{"formula": "amorphous Hf73Lu16Al11 oxynitride with 50% N", "xc": "r2SCAN+rVV10", "remark": "a learned potential made the glass", "average Born dynamical charge of aluminum [e]": 2.75, "average Born dynamical charge of hafnium [e]": 4.78, "average Born dynamical charge of lutetium [e]": 3.76, "average Born dynamical charge of nitrogen [e]": -3.22, "average Born dynamical charge of oxygen [e]": -2.65}
{"formula": "amorphous Fe88B7P5 alloy", "xc": "DFT (r2SCAN)", "remark": "a learned potential made the glass", "mass density (ρ) [g/cm3]": 7.390, "mean coordination": 12.415, "mean bond distance [Å]": 2.545, "formation energy per atom [eV atom⁻¹]": 0.052}
{"formula": "a-Hf0.62Si0.38O1.687N0.209", "xc": "r2SCAN+rVV10", "remark": "a learned potential made the glass; this method failed its lab check; its conductivities tend to be low", "Allen-Feldman thermal conductivity at 300 K [W/(m·K)]": 0.673, "thermal diffusivity at 300 K [mm²/s]": 0.301}
{"formula": "a-N46Si46H8 (ρ = 2.984 g/cm³)", "xc": "r2SCAN+rVV10", "remark": "a learned potential made the glass; this method failed its lab check; its conductivities tend to be low", "harmonic (Allen-Feldman) thermal conductivity at 600 K [W/(m·K)]": 1.56}